[HSE06 ΔSCF on r²SCAN+rVV10 geometries] α-cristobalite SiO2 (101) with silanol number αOH = 4.9 nm⁻² (single silanols), Si atom (in H3OSi; bonded to 2 H and O, and to O of the surface) of the adsorbed product of the step O-SiH2I* + H2O → O-SiH2(OH)* + HI (earlier: SiH2I2 binds at O-H and loses I as HI), coverage 0.61 per nm² (remark: not checked against measurements; the product may have lower forms): Si 2p3/2 core-level shift relative to Si bonded to 2 H and 2 I in gas-phase SiH2I2 = -0.20 eV
[r²SCAN ΔSCF on r²SCAN+rVV10 geometries] hydroxylated m-HfO2(-111) slab with 2.3 singly coordinated and 2.3 bridge-bonded OH groups per nm² of surface, Si atom (bonded to 2 H and 2 N, and to O of the surface) of intact adsorbed SiH2(NHtBu)2, coverage 0.76 per nm² (remark: not checked against measurements): core-level Si 2p3/2 binding-energy shift (relative to Si bonded to 2 H and 2 N in gaseous SiH2(NHtBu)2) = -0.43 eV, initial-state part of the Si 2p3/2 shift (relative to Si bonded to 2 H and 2 N in gaseous SiH2(NHtBu)2) = 0.92 eV, final-state (screening) part of the Si 2p3/2 shift (relative to Si bonded to 2 H and 2 N in gaseous SiH2(NHtBu)2) = -1.35 eV